Computed values

Calculations on a random alloy of Tb₀.₇₆₇Mg₀.₂₃₃S (#225) with DFT (r2SCAN) yield a mean nearest neighbour distances (Mg–S) of 2.66 Å and a mean nearest neighbour distances (Tb–S) of 2.77 Å.
Calculations on a random alloy of As₁.₂₆₇Bi₀.₇₃₃Te₃ (#166) with r2SCAN+rVV10 yield a mean nearest neighbour distances (Bi–Te) of 3.13 Å and a mean nearest neighbour distances (As–Te) of 2.98 Å.
Calculations on a random alloy of Sr₀.₃₆₉Ca₀.₆₃₁O (#225) with DFT (r2SCAN) yield a mean nearest neighbour distances (Ca–O) of 2.44 Å and a mean nearest neighbour distances (Sr–O) of 2.52 Å.
With r2SCAN+U, we obtain for a random alloy of ZnV0.5Cr1.5O4 (Fd-3m) a mean nearest neighbour distances (V–O) of 2.02 Å and a mean nearest neighbour distances (Cr–O) of 2.00 Å.
With r2SCAN+U, we obtain for a random alloy of Sr2V0.5Cr0.5O4 (I4/mmm) a mean nearest neighbour distances (V–O) of 1.89 Å and a mean nearest neighbour distances (Cr–O) of 1.97 Å.
With r2SCAN+rVV10, we obtain for a random alloy of Sb₁.₅₃₃As₀.₄₆₇Te₃ (#166) a mean nearest neighbour distances (As–Te) of 2.98 Å and a mean nearest neighbour distances (Sb–Te) of 3.07 Å.
Calculations on a random alloy of CaSc₁.₂₅V₀.₇₅O₄ (#14) with r2SCAN+U yield a mean nearest neighbour distances (V–O) of 2.06 Å and a mean nearest neighbour distances (Sc–O) of 2.12 Å.
With DFT (r2SCAN), we obtain for a random alloy of Ti₀.₇₆₂Pb₀.₂₃₈O₂ (#136) a mean nearest neighbour distances (Pb–O) of 2.14 Å and a mean nearest neighbour distances (Ti–O) of 1.98 Å.
Calculations on a random alloy of La0.476Nd0.524AlO3 (Pm-3m) with DFT (r2SCAN) yield a mean nearest neighbour distances (La–O) of 2.68 Å and a mean nearest neighbour distances (Nd–O) of 2.66 Å.
Calculations on a random alloy of LaGa₀.₇₅Ti₀.₂₅O₃ (#62) with r2SCAN+U yield a mean nearest neighbour distances (Ti–O) of 2.03 Å and a mean nearest neighbour distances (Ga–O) of 1.99 Å.
Calculations on a random alloy of Ni₃Si₀.₂₅Fe₀.₇₅ (#221) with DFT (r2SCAN) yield a mean nearest neighbour distances (Ni–Si) of 2.47 Å and a mean nearest neighbour distances (Ni–Fe) of 2.48 Å.
With DFT (r2SCAN), we obtain for a random alloy of Sc0.733Hf0.267Ru (Pm-3m) a mean nearest neighbour distances (Sc–Ru) of 2.78 Å and a mean nearest neighbour distances (Hf–Ru) of 2.76 Å.
Calculations on a random alloy of LaDyO₃ (#206) with DFT (r2SCAN) yield a mean nearest neighbour distances (La–O) of 2.43 Å and a mean nearest neighbour distances (Dy–O) of 2.31 Å.
Calculations on a random alloy of ZnS₀.₇₅₆Te₀.₂₄₄ (#216) with r2SCAN+rVV10 yield a mean nearest neighbour distances (Zn–Te) of 2.58 Å and a mean nearest neighbour distances (Zn–S) of 2.35 Å.
Calculations on a random alloy of ZrV₁.₅Zn₀.₅ (#227) with DFT (r2SCAN) yield a mean nearest neighbour distances (Zn–Zn) of 2.62 Å, a mean nearest neighbour distances (Zn–V) of 2.67 Å and a mean nearest neighbour distances (V–V) of 2.59 Å.
Calculations on a random alloy of Mo₀.₁₄₃Hf₀.₈₅₇S₂ (#164) with r2SCAN+rVV10 yield a mean nearest neighbour distances (Hf–S) of 2.54 Å and a mean nearest neighbour distances (Mo–S) of 2.48 Å.